Simulation summary

Q: What does DFT (LDA) give for Al2MoTa2W3 [Pm] (remark: doubtful: it includes the strain energy of another functional's geometry)?
A: The formation energy is -0.15 eV/atom.

Task: estimate the DFT-HSE06 result for BaCr2O5 [Pmmn] (+1.5% uniaxial strain along [001]).
Answer: lattice constant a 3.942 Å, lattice constant b 10.18 Å, lattice constant c 5.709 Å, density 4.658 g/cm³, mean distance to the nearest neighbour 1.850 Å and shortest distance from O to its first shell of neighbours 1.661 Å

Task: estimate the HSE06+D3 result for C15H10O2 [P-1].
Answer: computed band gap 2.57 eV

Q: What does DFT-r2SCAN give for ReSSe [P3m1]?
A: The density of states within about 0.2 eV of the Fermi level is 0.925 states/eV per atom.

Q: What does HSE06+BSE give for AgInO8S2 [C2/m]?
A: The binding energy of the lowest direct exciton is 1.405 eV, the reflectance at 589 nm is 7.212 % and the refractive index at 589 nm is 1.734.

Q: What does DFT-PBEsol give for Au4Ni3 [I4/mmm] (-1.2% [100] uniaxial strain)?
A: The lattice constant c is 24.82 Å, the density is 16.16 g/cm³, the mean distance to the nearest neighbour is 2.560 Å, the shortest distance from Au to its first shell of neighbours is 2.629 Å, the longest distance from Au to its first shell of neighbours is 3.012 Å and the mean transverse strain is 0.582 %.

Task: estimate the SevenNet-l3i5 (machine-learned potential) result for Al6NiRh5 [Cmmm].
Answer: bulk modulus 191 GPa

Q: What does DFT-r2SCAN give for AsO6SbSr [P-31m]?
A: The density is 5.175 g/cm³, the mean distance to the nearest neighbour is 1.990 Å, the lattice constant a is 5.081 Å and the lattice constant c is 10.91 Å.

Task: estimate the CHGNet 0.3.0 (machine-learned potential) result for AuCoNa2O4 [Pm] ((100) plane strained biaxially by +1%).
Answer: volume 14.9 Å³/atom

Task: estimate the LAK result for Ag3Ta5 [C2/m] (remark: doubtful: it includes the strain energy of another functional's geometry).
Answer: formation energy 0.56 eV/atom

Task: estimate the DFT-r2SCAN result for InSeTl [C2/m] ((001) plane strained biaxially by +1.5%).
Answer: longest distance from Tl to its first shell of neighbours 3.482 Å

Task: estimate the DFT-r2SCAN result for MoNi2S2Se4 [P3m1] (remark: doubtful: it includes the strain energy of another functional's geometry).
Answer: formation energy -0.37 eV/atom

Task: estimate the r²SCAN+D3(BJ) result for Pt5Se9Te [Cm].
Answer: computed band gap 0.00 eV

Q: What does DFT (LDA) give for W2VSnS8 [Imm2]?
A: The magnetic moment is 0.07 μB/atom.

Q: What does DFT-PBEsol give for Sr2Pd3AgBi4 [P-4m2] (remark: without LO-TO splitting)?
A: The highest zone-center phonon is 166 cm-1.

Task: estimate the DFT-r2SCAN result for B4V [Immm] (in the MnB4 lattice).
Answer: computed band gap 0.00 eV